* Y2MgBe2Si2O10 (P21/c): r2SCAN magnetic moment 0.00 Bohr magnetons per atom